DFT results

- Hf2GeSiO8 (I-4), interstitial Ni: the study of a defect (r2SCAN, against HSE06's band edges) E_form (mid-gap Fermi level, growth conditions favoring the defect) 3.68 eV, mid-gap formation enthalpy ΔH_f of the Ni interstitial (Δμ_Ni = 0 relative to the element) 3.61 eV
- Hf₂ZrO₆ (102) (P4₂/nmc), against: GaN: r2SCAN (remark: about 0.6 eV more on a face of like energy) ionization potential (semilocal DFT) 6.95 eV, electron affinity E_ea calculated with a semilocal XC functional 2.03 eV
- CsPa3O2N4 (C2/m): r2SCAN+rVV10 ρ_calc 8.56 g/cm³, formation energy ΔE_cp relative to the most competing phases 50 meV per atom, cohesive energy per atom 6.97 eV atom⁻¹
- CsTa₉W₄GaBi₄ (Pmma): r2SCAN volume 23.5 Å³ per atom
- LuScAl (P4mm): r2SCAN (remark: the magnetic order is undecided) net magnetic moment μ 0.00 μ_B/atom
- GeSi₇ (P6₃mc): r2SCAN+rVV10 ρ_calc 2.75 g/cm³, formation energy ΔE_cp relative to the most competing phases 16 meV per atom, cohesive energy per atom 4.71 eV atom⁻¹
- Cs₂InAlF₆ (Fm3̄m): r2SCAN+rVV10 K_0 47 GPa
- Sr₇PtTa₃₂O₈₈ (P1), spin-restricted: r2SCAN volume 13.1 Å³ per atom
- Zr3SnO8 (P-43m): r2SCAN formation energy per atom -3.23 eV atom⁻¹
- WIr₄Bi (I4/mmm): r2SCAN net magnetic moment μ 0.00 μ_B/atom
- Zn4In3Al3Sb2N12 (P1): G0W0 with spin-orbit coupling theoretical E_g 2.07 eV
- Rh₅AgSn₂ (Pbam): r2SCAN G-modulus 70 GPa, Young's modulus E 188 GPa
- Li2HfI6 (R-3): HSE06+D3 theoretical direct band gap 2.98 eV, theoretical band gap in the presence of spin-orbit coupling 2.46 eV, ρ_calc 5.58 g/cm³, formation energy ΔE_cp relative to the most competing phases -31 meV per atom
- Hf2N2Te (Immm): r2SCAN ρ_calc 8.90 g/cm³, formation energy ΔE_cp relative to the most competing phases -34 meV per atom, cohesive energy per atom 6.56 eV atom⁻¹
- NiPd3Cu2In2 (C2/m), (20-1) surface, no spin: r2SCAN surface formation energy 1.52 J m⁻²
- TlAg₃Zn₈Al₄Te₁₆ (P4̄m2): HSEsol volume 29.9 Å³ per atom